First-principles data

Crystal & Symmetry & Case & Method & Remark & Result \\
\hline
a-SiO$_{2}$ (4.1 OH/nm²) & - & reaction [C5H9O2]* + Ru(tmm)(CO)3 → [C5H9O2]Ru(tmm)(CO)2* + CO (Ru(tmm)(CO)3 = tricarbonyl(trimethylenemethane)ruthenium) at a full inhibitor layer of pivalic acid (bound by tBuCOOH + OH* → C5H9O2* + H2O; 2.8 per nm²), 1.45 nm² supercell, gas pressure 10 Pa & transition-state theory on optB88-vdW//r²SCAN+rVV10 & not checked against measurements; an unconfirmed saddle; one patch of a glass that a learned potential made; the slab has a lower form; with estimated vibrations & Arrhenius activation energy for reaction from the adsorbed state (250 °C) 1.99 eV; log10(k/s⁻¹) from the adsorbed state at 250 °C -7.2; log10 of the backward rate constant (s⁻¹) at 250 °C 9.3; log10 of the probability of reaction per gas-surface collision at 250 °C -17.3 \\
InGaZnO$_{4}$ (indium gallium zinc oxide) & #10 & S substitutional on O (SO), Ga and Zn ordered in rows, charge +1, spin 1/2, on the O site with 2 Ga and 2 Zn at a mean 2.03 Å, about Cs symmetry, nucleus: O with 1 Ga at 1.87 Å and 2 Zn at 1.99 to 2.00 Å, 2.78 Å from the atom with the most spin, mean of 2 alike & r²SCAN on HSE06 geometries & this charge is never the stable one; in a test radical the isotropic part was over 25% off the all-electron value & isotropic ¹⁷O hyperfine constant A$_{iso}$ -28.8 MHz; electron–nuclear dipolar coupling constant T for ¹⁷O (A∥ = A$_{iso}$ + 2T) -15.4 MHz \\
polar orthorhombic hafnium(IV) oxide & #29 & Hf vacancy (VHf), total magnetic moment 0 μB for q = -2 and 1 μB for q = -3, metastable configuration at q = -3 & DD-r²SCAN & a lower electronic state was found; one charge is never the lowest (negative U); from an extrapolated curve; such values missed their lab check & E(q = -3, R$_{eq}$ of q = -2) − E(q = -3, R$_{eq}$ of q = -3) 4.86 eV \\
clean Si(001)-(2×1) surface & - & band of the C-Si stretch of SiH bonded to C and two Cl (mixed with the skeletal bend at C bonded to four Si; one mode per cell) at the reacting site after the step SiH2Cl2(g) → SiHCl2* + H* (at the two atoms of one dimer (bare Si and bare C)), lateral cell size 2.4 nm² & DFT-PBEsol & not checked against measurements; the product may have lower forms; rough, from few k-points & I$_{IR}$ per cell (in-plane, x + y) 290 km/mol \\
reaction Ru(CH3)Cp(CO)2* → Ru(cyclo[CCHCHCHCH])(CH3)(CO)2* + H* on Ru(0001) & - & - & r²SCAN+rVV10//rev-vdW-DF2 & this method puts whole depositions too far uphill & reaction energy with each species adsorbed separately -1.60 eV \\
MeNH2 adsorbed on bare CoSi2(111), ending in a Si-Co-Si trilayer & - & intact molecule, surface coverage 0.91 nm^-2 & vdW-DF2 & - & shortest bond from adsorbate N to surface Si 2.05 Å \\